Calculated properties

## nickel monosilicide (NiSi) (space group Pnma), Ni-rich by 0.2 at.%
RPBE + transition-state theory with r2SCAN vibrations results
remark: the same calculation in r2SCAN missed its lab check on diffusion in compounds; a lower path may exist
-d ln D/d(1/k_BT) at 300 °C, D being the net-transport (not tracer) diffusivity of Si along a: 1.91 eV
log₁₀ of the a-axis Si diffusivity for net mass transport (not the tracer diffusivity) in cm²/s at 100 °C: -28.0
log₁₀ of the a-axis Si diffusivity for net mass transport (not the tracer diffusivity) in cm²/s at 300 °C: -19.0
log₁₀ of the a-axis Si diffusivity for net mass transport (not the tracer diffusivity) in cm²/s at 400 °C: -16.6

## hafnium monosilicide (HfSi) (space group Pnma), Si-rich by 0.2 at.%
r2SCAN + transition-state theory with r2SCAN vibrations results
remark: this method missed its lab check on diffusion in compounds; a lower path may exist
E_a of the net-transport (non-tracer) diffusivity of Si along b at 300 °C: 3.13 eV
log₁₀ of the b-axis Si diffusivity for net mass transport (not the tracer diffusivity) in cm²/s at 100 °C: -48.4
log₁₀ of the b-axis Si diffusivity for net mass transport (not the tracer diffusivity) in cm²/s at 300 °C: -33.6
log₁₀ of the b-axis Si diffusivity for net mass transport (not the tracer diffusivity) in cm²/s at 400 °C: -29.5
Arrhenius prefactor for net Si transport diffusivity (not tracer diffusivity) along b: 8e-07 cm²/s
activation volume for net-transport (non-tracer) diffusion of Si along the b axis: 1.15 atomic volumes

## rhodium silicide (RhSi) (space group Pnma), Rh-rich by 0.2 at.%
r2SCAN + transition-state theory with r2SCAN vibrations results
remark: this method missed its lab check on diffusion in compounds; a lower path may exist
E_a of the net-transport (non-tracer) diffusivity of Si along b at 300 °C: 0.83 eV
log₁₀ of the b-axis Si diffusivity for net mass transport (not the tracer diffusivity) in cm²/s at 100 °C: -17.8
log₁₀ of the b-axis Si diffusivity for net mass transport (not the tracer diffusivity) in cm²/s at 300 °C: -13.9
log₁₀ of the b-axis Si diffusivity for net mass transport (not the tracer diffusivity) in cm²/s at 400 °C: -12.8
Arrhenius prefactor for net Si transport diffusivity (not tracer diffusivity) along b: 3e-07 cm²/s
activation volume for net-transport (non-tracer) diffusion of Si along the b axis: 0.73 atomic volumes

## TiSi2 (space group Fddd), 0.2 at.% excess Ti, with a the shortest axis and c the longest
r2SCAN + transition-state theory with r2SCAN vibrations results
remark: this method missed its lab check on diffusion in compounds; leaves out a mechanism that could be faster; a lower path may exist
E_a of the net-transport (non-tracer) diffusivity of Si along b at 300 °C: 2.07 eV
log₁₀ of the b-axis Si diffusivity for net mass transport (not the tracer diffusivity) in cm²/s at 100 °C: -29.6
log₁₀ of the b-axis Si diffusivity for net mass transport (not the tracer diffusivity) in cm²/s at 300 °C: -19.8
log₁₀ of the b-axis Si diffusivity for net mass transport (not the tracer diffusivity) in cm²/s at 400 °C: -17.1
Arrhenius prefactor for net Si transport diffusivity (not tracer diffusivity) along b: 0.03 cm²/s
activation volume for net-transport (non-tracer) diffusion of Si along the b axis: 1.04 atomic volumes

## iridium monosilicide (IrSi) (space group Pnma), Si-rich by 0.2 at.%
PBEsol + transition-state theory with r2SCAN vibrations results
remark: the same calculation in r2SCAN missed its lab check on diffusion in compounds; the perfect crystal would probably distort at 0 K; a lower path may exist; the crystal distorts easily, so it may depend on the cell; may not be converged with the cell's size
-d ln D/d(1/k_BT) at 300 °C, D being the net-transport (not tracer) diffusivity of Si along a: 2.72 eV
log₁₀ of the a-axis Si diffusivity for net mass transport (not the tracer diffusivity) in cm²/s at 100 °C: -38.4
log₁₀ of the a-axis Si diffusivity for net mass transport (not the tracer diffusivity) in cm²/s at 300 °C: -25.6
log₁₀ of the a-axis Si diffusivity for net mass transport (not the tracer diffusivity) in cm²/s at 400 °C: -22.1

## hafnium disilicide (HfSi2) (space group Cmcm), Hf-rich by 0.2 at.%
PBEsol + transition-state theory with r2SCAN vibrations results
remark: the same calculation in r2SCAN missed its lab check on diffusion in compounds; a lower path may exist
Arrhenius activation energy of the c-axis mass-transport diffusion coefficient of Si (not the tracer coefficient) at 300 °C: 0.35 eV
lg D of Si parallel to c at 100 °C, mass-transport diffusivity rather than tracer diffusivity, D in cm² s⁻¹: -9.5
lg D of Si parallel to c at 300 °C, mass-transport diffusivity rather than tracer diffusivity, D in cm² s⁻¹: -7.9
lg D of Si parallel to c at 400 °C, mass-transport diffusivity rather than tracer diffusivity, D in cm² s⁻¹: -7.4

## yttrium monosilicide (YSi) (space group Cmcm), Y-rich by 0.2 at.%
PBEsol + transition-state theory with r2SCAN vibrations results
remark: the same calculation in r2SCAN missed its lab check on diffusion in compounds; a lower path may exist
E_a of the net-transport (non-tracer) diffusivity of Si along b at 300 °C: 4.19 eV
log₁₀ of the b-axis Si diffusivity for net mass transport (not the tracer diffusivity) in cm²/s at 100 °C: -57.6
log₁₀ of the b-axis Si diffusivity for net mass transport (not the tracer diffusivity) in cm²/s at 300 °C: -37.9
log₁₀ of the b-axis Si diffusivity for net mass transport (not the tracer diffusivity) in cm²/s at 400 °C: -32.4

## nickel disilicide (NiSi2) (space group Fm-3m), Ni-rich by 0.2 at.%
RPBE + transition-state theory with r2SCAN vibrations results
remark: the same calculation in r2SCAN missed its lab check on diffusion in compounds; which defect holds an off-stoichiometry is unsure; leaves out a mechanism that could be faster
Arrhenius activation energy of the Si net-transport diffusion coefficient (not the tracer one) at 300 °C: 1.58 eV
log10 D_Si (cm²/s) at 100 °C, net transport, not tracer: -24.1
log10 D_Si (cm²/s) at 300 °C, net transport, not tracer: -16.7
log10 D_Si (cm²/s) at 400 °C, net transport, not tracer: -14.6

## Ru2Si (ruthenium silicide) (space group Pnma), Si-rich by 0.2 at.%
PBEsol + transition-state theory with r2SCAN vibrations results
remark: the same calculation in r2SCAN missed its lab check on diffusion in compounds; a lower path may exist
-d ln D/d(1/k_BT) at 300 °C, D being the net-transport (not tracer) diffusivity of Si along a: 2.69 eV
log₁₀ of the a-axis Si diffusivity for net mass transport (not the tracer diffusivity) in cm²/s at 100 °C: -41.2
log₁₀ of the a-axis Si diffusivity for net mass transport (not the tracer diffusivity) in cm²/s at 300 °C: -28.5
log₁₀ of the a-axis Si diffusivity for net mass transport (not the tracer diffusivity) in cm²/s at 400 °C: -25.0

## zirconium disilicide (ZrSi2) (space group Cmcm), Zr-rich by 0.2 at.%
RPBE + transition-state theory with r2SCAN vibrations results
remark: the same calculation in r2SCAN missed its lab check on diffusion in compounds; a lower path may exist
E_a of the net-transport (non-tracer) diffusivity of Si along b at 300 °C: 1.51 eV
log₁₀ of the b-axis Si diffusivity for net mass transport (not the tracer diffusivity) in cm²/s at 100 °C: -23.3
log₁₀ of the b-axis Si diffusivity for net mass transport (not the tracer diffusivity) in cm²/s at 300 °C: -16.2
log₁₀ of the b-axis Si diffusivity for net mass transport (not the tracer diffusivity) in cm²/s at 400 °C: -14.2

## titanium monosilicide (TiSi) (space group Pnma), Si-rich by 0.2 at.%
RPBE + transition-state theory with r2SCAN vibrations results
remark: the same calculation in r2SCAN missed its lab check on diffusion in compounds; leaves out a mechanism that could be faster; a lower path may exist
Arrhenius activation energy of the c-axis mass-transport diffusion coefficient of Si (not the tracer coefficient) at 300 °C: 2.85 eV
lg D of Si parallel to c at 100 °C, mass-transport diffusivity rather than tracer diffusivity, D in cm² s⁻¹: -43.8
lg D of Si parallel to c at 300 °C, mass-transport diffusivity rather than tracer diffusivity, D in cm² s⁻¹: -30.4
lg D of Si parallel to c at 400 °C, mass-transport diffusivity rather than tracer diffusivity, D in cm² s⁻¹: -26.7

## ZrSi (space group Cmcm), stoichiometric crystal
RPBE + transition-state theory with r2SCAN vibrations results
remark: the same calculation in r2SCAN missed its lab check on diffusion in compounds; a lower path may exist
Arrhenius activation energy of the c-axis mass-transport diffusion coefficient of Si (not the tracer coefficient) at 300 °C: 2.81 eV
lg D of Si parallel to c at 100 °C, mass-transport diffusivity rather than tracer diffusivity, D in cm² s⁻¹: -39.9
lg D of Si parallel to c at 300 °C, mass-transport diffusivity rather than tracer diffusivity, D in cm² s⁻¹: -26.6
lg D of Si parallel to c at 400 °C, mass-transport diffusivity rather than tracer diffusivity, D in cm² s⁻¹: -22.9